{"formula": "GdTaO4", "sg": "P2/c", "case": "(11-1) surface, ending in O over 2 O, from the bulk band edges", "xc": "DFT (r2SCAN)", "ionization potential [eV]": 7.40}
{"formula": "CuTaO3", "sg": "C2/m", "case": "(11-1) surface, ending in Cu over O, from the bulk band edges", "xc": "DFT (r2SCAN)", "ionization potential [eV]": 5.80}
{"formula": "Zn2SeS", "sg": "P3m1", "case": "(10-10)-oriented surface, ZnSe-terminated, with ZnS beneath, from the bulk band edges", "xc": "hybrid DFT (HSE06)", "ionization potential [eV]": 6.45}
{"formula": "SrMn(SeO4)2", "sg": "R-3", "case": "(10-14)-oriented surface, O-terminated, with O and O beneath, from the bulk band edges", "xc": "r2SCAN+U", "ionization potential [eV]": 7.18}
{"formula": "BaNd2NiO5", "sg": "Immm", "case": "(100) surface, ending in BaNd2NiO5 over BaNd2NiO5, from the bulk band edges", "xc": "r2SCAN+U", "remark": "4f levels left out", "ionization potential [eV]": 3.94}
{"formula": "Bi3ScSe6", "sg": "P21/m", "case": "(001) surface, ending in Se over Se, Bi and Bi, from the bulk band edges", "xc": "r2SCAN+rVV10", "ionization potential [eV]": 5.74}
{"formula": "MgZn2N2", "sg": "P-3m1", "case": "(0001)-oriented surface, Zn-terminated, with N beneath, from the bulk band edges", "xc": "hybrid DFT (HSE06)", "ionization potential [eV]": 3.95}
{"formula": "CaCuSi4O10", "sg": "P4/ncc", "case": "(102) surface, ending in O over O and Cu, from the bulk band edges", "xc": "DFT (r2SCAN)", "ionization potential [eV]": 6.52}
{"formula": "4H-SrMnO3", "case": "(10-11)-oriented surface, terminated by SrO2 (out of SrO3), with Sr beneath, from the bulk band edges", "xc": "r2SCAN+U", "ionization potential [eV]": 4.96}
{"formula": "SrAl2S4", "sg": "Fddd", "case": "(001) surface, ending in half a plane of Sr over S, from the bulk band edges", "xc": "DFT (r2SCAN)", "ionization potential [eV]": 4.75}
{"formula": "ZnMnAl4Se8", "sg": "P-4", "case": "(100)-oriented surface, Se-terminated, with Se (out of 3 Se) and ZnAl2 beneath, from the bulk band edges", "xc": "r2SCAN+rVV10", "ionization potential [eV]": 6.95}
{"formula": "Li2MgBr4", "sg": "Cmmm", "case": "(010) surface, ending in Br over 2 Li, from the bulk band edges", "xc": "DFT (r2SCAN)", "ionization potential [eV]": 7.26}
{"formula": "Sr4PtO6", "sg": "R-3c", "case": "(11-20)-oriented surface, terminated by 2 Sr, with 2 O beneath, from the bulk band edges", "xc": "DFT (r2SCAN)", "ionization potential [eV]": 3.30}
{"formula": "BaV3O8", "sg": "P-1", "case": "(102) surface, ending in half a plane of O over O, from the bulk band edges", "xc": "hybrid DFT (HSE06)", "ionization potential [eV]": 7.78}
{"formula": "MgHgSe2", "sg": "R3m", "case": "(10-14)-oriented surface, terminated by a half-occupied layer of MgHg, with Se beneath, from the bulk band edges", "xc": "r2SCAN+rVV10", "ionization potential [eV]": 6.17}
{"formula": "C24H24Cl6Cu2N4O8", "sg": "P-1", "case": "(001) surface, ending in half a plane of H over H, C (out of CH), OH, C, CuO2H2 (out of CuO2H3) and O, from the bulk band edges", "xc": "r2SCAN+rVV10", "ionization potential [eV]": 5.53}